Relaxed structures from a DFT study of cyclo[C(CH3)CH(SiI2)CHCHCH] adsorbed on Sc/Si-terminated ScSi(010) (axes c < a < b)

They can include metastable forms and reference structures, such as a clean host or a free molecule. Learned potentials proposed many of the starting structures, and made any amorphous part.

A slab (C6H7I2Sc32Si33), relaxed in rev-vdW-DF2 with the first 32 atoms held:
80
Lattice="10.8048 0 0 -0.896 10.7675 0 0 0 25" pbc="T T F"
Sc 0.619 0.673 6
Sc 6.022 0.673 6
Sc 3.096 3.365 6
Sc 8.499 3.365 6
Sc 0.171 6.057 6
Sc 5.574 6.057 6
Sc 2.648 8.749 6
Sc 8.051 8.749 6
Si 3.321 0.673 6.562
Si 8.723 0.673 6.562
Si 0.395 3.365 6.562
Si 5.798 3.365 6.562
Si 2.873 6.057 6.562
Si 8.275 6.057 6.562
Si -0.053 8.749 6.562
Si 5.35 8.749 6.562
Si 4.559 2.019 8.182
Si 9.961 2.019 8.182
Si 1.634 4.711 8.182
Si 7.036 4.711 8.182
Si 4.111 7.403 8.182
Si 9.514 7.403 8.182
Si 1.186 10.095 8.182
Si 6.588 10.095 8.182
Sc 1.858 2.019 8.744
Sc 7.26 2.019 8.744
Sc 4.335 4.711 8.744
Sc 9.738 4.711 8.744
Sc 1.41 7.403 8.744
Sc 6.812 7.403 8.744
Sc 3.887 10.095 8.744
Sc 9.289 10.095 8.744
Sc 4.561 2.016 10.944
Sc 9.968 2.022 10.937
Sc 1.632 4.697 10.929
Sc 7.038 4.711 10.938
Sc 9.516 7.406 10.932
Sc 1.184 10.095 10.935
Sc 4.123 7.414 10.954
Sc 6.577 10.092 10.957
Si 1.864 2.018 11.503
Si 7.259 2.016 11.509
Si 4.331 4.71 11.483
Si 9.741 4.709 11.492
Si 1.422 7.403 11.476
Si 6.814 7.41 11.505
Si 3.892 10.096 11.53
Si 9.278 10.094 11.489
Si 8.516 3.356 13.14
Si 0.205 6.047 13.114
Si 5.58 6.041 13.067
Si 2.608 8.759 13.115
Si 8.044 8.753 13.113
Si 0.613 0.666 13.168
Si 6.022 0.693 13.158
Si 3.104 3.375 13.157
Sc 3.312 0.679 13.593
Sc 8.722 0.66 13.592
Sc 0.403 3.365 13.587
Sc 2.897 6.084 13.613
Sc 8.317 6.051 13.634
Sc -0.076 8.729 13.589
Sc 5.812 3.402 13.688
Sc 5.313 8.706 13.956
H 6.292 7.036 15.138
H 3.738 5.627 15.721
H 2.375 6.883 15.743
C 4.358 7.701 16.027
C 5.848 7.576 16.076
C 3.369 6.583 16.157
C 6.32 8.988 16.199
C 4.028 9.066 16.2
H 7.368 9.267 16.289
H 3.012 9.451 16.283
C 5.212 9.833 16.319
H 6.144 0.145 16.457
I 9.093 6.509 16.464
I 6.017 3.897 16.619
H 3.151 6.323 17.209
Si 6.579 6.472 17.55

A slab (C6H7I2Sc32Si33), relaxed in rev-vdW-DF2 with the first 32 atoms held:
80
Lattice="10.8048 0 0 -0.896 10.7675 0 0 0 25" pbc="T T F"
Sc 0.619 0.673 6
Sc 6.022 0.673 6
Sc 3.096 3.365 6
Sc 8.499 3.365 6
Sc 0.171 6.057 6
Sc 5.574 6.057 6
Sc 2.648 8.749 6
Sc 8.051 8.749 6
Si 3.321 0.673 6.562
Si 8.723 0.673 6.562
Si 0.395 3.365 6.562
Si 5.798 3.365 6.562
Si 2.873 6.057 6.562
Si 8.275 6.057 6.562
Si -0.053 8.749 6.562
Si 5.35 8.749 6.562
Si 4.559 2.019 8.182
Si 9.961 2.019 8.182
Si 1.634 4.711 8.182
Si 7.036 4.711 8.182
Si 4.111 7.403 8.182
Si 9.514 7.403 8.182
Si 1.186 10.095 8.182
Si 6.588 10.095 8.182
Sc 1.858 2.019 8.744
Sc 7.26 2.019 8.744
Sc 4.335 4.711 8.744
Sc 9.738 4.711 8.744
Sc 1.41 7.403 8.744
Sc 6.812 7.403 8.744
Sc 3.887 10.095 8.744
Sc 9.289 10.095 8.744
Sc 4.559 2.024 10.947
Sc 9.967 2.012 10.934
Sc 1.639 4.713 10.94
Sc 7.037 4.71 10.942
Sc 4.106 7.409 10.931
Sc 9.511 7.401 10.937
Sc 1.186 10.098 10.937
Sc 6.591 10.095 10.95
Si 1.859 2.023 11.516
Si 7.26 2.012 11.491
Si 4.334 4.712 11.499
Si 9.746 4.71 11.489
Si 1.402 7.401 11.49
Si 6.816 7.401 11.495
Si 3.89 10.107 11.497
Si 9.291 10.091 11.512
Si 8.53 3.344 13.054
Si 0.156 6.06 13.142
Si 5.545 6.086 13.108
Si 0.621 0.666 13.157
Si 6.013 0.694 13.157
Si 3.11 3.373 13.162
Si 8.054 8.717 13.156
Si 2.647 8.757 13.156
Sc 3.326 0.679 13.591
Sc 2.862 6.069 13.586
Sc -0.049 8.736 13.577
Sc 5.347 8.761 13.573
Sc 8.709 0.67 13.665
Sc 0.391 3.364 13.679
Sc 5.843 3.402 13.655
Sc 8.239 5.996 13.665
Si 8.673 2.167 15.981
I 7.083 4.561 16.205
H 5.977 9.556 16.165
H 5.282 1.516 16.343
H 8.645 9.401 16.456
I 0.141 3.634 16.587
C 6.606 10.298 16.662
C 8.015 10.197 16.848
C 7.024 0.681 17.3
C 5.61 1.155 17.34
H 4.931 0.334 17.619
C 9.334 0.519 17.613
H 10.349 0.732 17.938
C 8.18 1.363 17.852
H 5.47 1.977 18.054
H 8.129 2.159 18.596

A slab (C6H7I2Sc32Si33), relaxed in rev-vdW-DF2 with the first 32 atoms held:
80
Lattice="10.8048 0 0 -0.896 10.7675 0 0 0 25" pbc="T T F"
Sc 0.619 0.673 6
Sc 6.022 0.673 6
Sc 3.096 3.365 6
Sc 8.499 3.365 6
Sc 0.171 6.057 6
Sc 5.574 6.057 6
Sc 2.648 8.749 6
Sc 8.051 8.749 6
Si 3.321 0.673 6.562
Si 8.723 0.673 6.562
Si 0.395 3.365 6.562
Si 5.798 3.365 6.562
Si 2.873 6.057 6.562
Si 8.275 6.057 6.562
Si -0.053 8.749 6.562
Si 5.35 8.749 6.562
Si 4.559 2.019 8.182
Si 9.961 2.019 8.182
Si 1.634 4.711 8.182
Si 7.036 4.711 8.182
Si 4.111 7.403 8.182
Si 9.514 7.403 8.182
Si 1.186 10.095 8.182
Si 6.588 10.095 8.182
Sc 1.858 2.019 8.744
Sc 7.26 2.019 8.744
Sc 4.335 4.711 8.744
Sc 9.738 4.711 8.744
Sc 1.41 7.403 8.744
Sc 6.812 7.403 8.744
Sc 3.887 10.095 8.744
Sc 9.289 10.095 8.744
Sc 4.556 2.013 10.937
Sc 9.959 2.015 10.931
Sc 1.634 4.71 10.938
Sc 4.114 7.401 10.943
Sc 1.199 10.098 10.929
Sc 6.588 10.095 10.935
Sc 7.038 4.721 10.957
Sc 9.503 7.389 10.954
Si 1.86 2.017 11.492
Si 7.26 2.03 11.489
Si 4.338 4.713 11.509
Si 9.731 4.708 11.505
Si 1.41 7.407 11.483
Si 6.811 7.397 11.53
Si 3.888 10.089 11.503
Si 9.29 10.082 11.477
Si 0.632 0.64 13.114
Si 3.107 3.35 13.141
Si 8.495 3.369 13.113
Si 0.187 6.053 13.068
Si 8.037 8.786 13.115
Si 6.028 0.679 13.168
Si 5.554 6.054 13.158
Si 2.638 8.741 13.157
Sc 3.321 0.666 13.587
Sc 8.74 0.696 13.588
Sc 0.406 3.324 13.633
Sc 5.811 3.367 13.592
Sc -0.079 8.723 13.613
Sc 5.342 8.756 13.592
Sc 2.837 6.041 13.688
Sc 8.315 6.092 13.955
H 10.073 5.271 15.139
H 0.428 7.936 15.734
H 9.857 9.178 15.732
C 9.224 7.129 16.03
C 9.491 5.658 16.077
C 8.132 5.052 16.198
C 7.832 7.326 16.203
C -0.562 8.22 16.159
H 7.956 3.982 16.284
C 7.184 6.073 16.32
H 7.352 8.3 16.29
I 0.042 2.525 16.47
H 6.113 5.932 16.458
I 2.367 5.827 16.619
H -0.331 8.47 17.21
Si -0.147 5.031 17.551

A slab (C6H7I2Sc32Si33), relaxed in rev-vdW-DF2 with the first 32 atoms held:
80
Lattice="10.8048 0 0 -0.896 10.7675 0 0 0 25" pbc="T T F"
Sc 0.619 0.673 6
Sc 6.022 0.673 6
Sc 3.096 3.365 6
Sc 8.499 3.365 6
Sc 0.171 6.057 6
Sc 5.574 6.057 6
Sc 2.648 8.749 6
Sc 8.051 8.749 6
Si 3.321 0.673 6.562
Si 8.723 0.673 6.562
Si 0.395 3.365 6.562
Si 5.798 3.365 6.562
Si 2.873 6.057 6.562
Si 8.275 6.057 6.562
Si -0.053 8.749 6.562
Si 5.35 8.749 6.562
Si 4.559 2.019 8.182
Si 9.961 2.019 8.182
Si 1.634 4.711 8.182
Si 7.036 4.711 8.182
Si 4.111 7.403 8.182
Si 9.514 7.403 8.182
Si 1.186 10.095 8.182
Si 6.588 10.095 8.182
Sc 1.858 2.019 8.744
Sc 7.26 2.019 8.744
Sc 4.335 4.711 8.744
Sc 9.738 4.711 8.744
Sc 1.41 7.403 8.744
Sc 6.812 7.403 8.744
Sc 3.887 10.095 8.744
Sc 9.289 10.095 8.744
Sc 4.571 2.023 10.945
Sc 9.97 2.035 10.911
Sc 1.637 4.73 10.946
Sc 7.036 4.68 10.929
Sc 4.081 7.406 10.945
Sc 9.514 7.393 10.948
Sc 1.194 10.104 10.927
Sc 6.581 10.076 10.958
Si 1.869 2.031 11.499
Si 7.261 2.001 11.508
Si 4.329 4.704 11.488
Si 9.743 4.723 11.492
Si 1.384 7.418 11.534
Si 6.786 7.363 11.466
Si 3.882 10.098 11.513
Si 9.313 10.118 11.487
Si 5.567 6.037 13.032
Si 8.074 8.699 12.967
Si 0.63 0.687 13.142
Si 8.542 3.347 13.071
Si 2.591 8.788 13.104
Si 6.013 0.663 13.165
Si 3.121 3.39 13.174
Si 0.161 6.044 13.151
Sc 3.314 0.691 13.595
Sc 8.731 0.655 13.617
Sc 0.404 3.366 13.584
Sc 5.869 3.404 13.72
Sc 2.922 6.119 13.724
Sc 8.209 6.016 13.769
Sc 5.31 8.666 13.801
Sc -0.14 8.755 13.831
Si 7.616 9.214 15.177
H 1.103 7.123 15.987
C 0.286 7.821 16.148
I 7.064 4.502 16.173
H 9.323 6.497 16.246
I 4.027 7.314 16.181
C 9.746 7.504 16.239
H 9.871 0.87 16.383
C 0.442 9.236 16.392
H 1.4 9.756 16.428
C 8.989 8.716 16.604
C -0.794 9.785 16.698
C 10.617 0.424 17.073
H 0.718 1.045 17.05
H 8.307 8.612 17.462
H 10.174 0.488 18.08

A slab (C6H7I2Sc32Si33), relaxed in rev-vdW-DF2 with the first 32 atoms held:
80
Lattice="10.8048 0 0 -0.896 10.7675 0 0 0 25" pbc="T T F"
Sc 0.619 0.673 6
Sc 6.022 0.673 6
Sc 3.096 3.365 6
Sc 8.499 3.365 6
Sc 0.171 6.057 6
Sc 5.574 6.057 6
Sc 2.648 8.749 6
Sc 8.051 8.749 6
Si 3.321 0.673 6.562
Si 8.723 0.673 6.562
Si 0.395 3.365 6.562
Si 5.798 3.365 6.562
Si 2.873 6.057 6.562
Si 8.275 6.057 6.562
Si -0.053 8.749 6.562
Si 5.35 8.749 6.562
Si 4.559 2.019 8.182
Si 9.961 2.019 8.182
Si 1.634 4.711 8.182
Si 7.036 4.711 8.182
Si 4.111 7.403 8.182
Si 9.514 7.403 8.182
Si 1.186 10.095 8.182
Si 6.588 10.095 8.182
Sc 1.858 2.019 8.744
Sc 7.26 2.019 8.744
Sc 4.335 4.711 8.744
Sc 9.738 4.711 8.744
Sc 1.41 7.403 8.744
Sc 6.812 7.403 8.744
Sc 3.887 10.095 8.744
Sc 9.289 10.095 8.744
Sc 4.556 2.018 10.932
Sc 9.959 2.014 10.937
Sc 7.037 4.711 10.938
Sc 9.517 7.403 10.943
Sc 1.186 10.098 10.934
Sc 6.602 10.1 10.929
Sc 1.636 4.724 10.957
Sc 4.101 7.391 10.954
Si 1.858 2.033 11.49
Si 7.262 2.018 11.492
Si 4.328 4.711 11.505
Si 9.741 4.714 11.51
Si 1.409 7.4 11.53
Si 6.813 7.409 11.483
Si 3.888 10.085 11.476
Si 9.291 10.091 11.503
Si 6.034 0.643 13.114
Si 3.091 3.375 13.114
Si 8.509 3.351 13.141
Si 5.59 6.054 13.067
Si 2.636 8.792 13.113
Si 0.626 0.682 13.168
Si 0.153 6.056 13.159
Si 8.042 8.742 13.157
Sc 3.338 0.701 13.589
Sc 8.723 0.667 13.586
Sc 5.808 3.326 13.634
Sc 0.409 3.37 13.593
Sc 5.325 8.724 13.612
Sc -0.059 8.759 13.592
Sc 8.24 6.041 13.688
Sc 2.914 6.104 13.958
H 4.659 5.27 15.138
H 5.861 7.932 15.717
H 4.501 9.19 15.741
C 3.844 7.147 16.024
C 4.087 5.671 16.077
C 2.718 5.089 16.204
C 2.456 7.367 16.2
C 4.879 8.223 16.154
H 2.523 4.022 16.297
C 1.787 6.127 16.324
H 1.992 8.349 16.282
I 5.415 2.524 16.468
H 0.714 6.004 16.464
I 7.768 5.804 16.619
H 5.121 8.46 17.206
Si 5.246 5.034 17.55
